Formula, Theory, Remark, Result
single Pt atom adsorbed on monolayer MoS₂, r²SCAN+rVV10, -, distance to the nearest S atom (at the easiest hop's saddle) 2.26 Å; height above the clean surface's outermost atom (at the easiest hop's saddle) 1.47 Å; Bader charge (at the easiest hop's saddle) 0.11 e; magnitude of its Hirshfeld spin moment (at the easiest hop's saddle) 0.00 μB
adsorbed Ru monomer on ML 1T-HfS₂, r²SCAN+rVV10, -, distance to the nearest S atom (at its lowest site) 2.32 Å; height above the clean surface's outermost atom (at its lowest site) 0.69 Å; Bader charge (at its lowest site) 0.24 e; magnitude of its Hirshfeld spin moment (at its lowest site) 1.59 μB
single Co atom adsorbed on the Ru(0001) surface at 1/4 ML S coverage, r²SCAN+rVV10, the added element's arrangement is assumed, distance to the nearest S atom (at the easiest hop's saddle) 2.21 Å; height above the clean surface's outermost atom (at the easiest hop's saddle) 0.29 Å; Bader charge (at the easiest hop's saddle) 0.48 e; magnitude of its Hirshfeld spin moment (at the easiest hop's saddle) 2.08 μB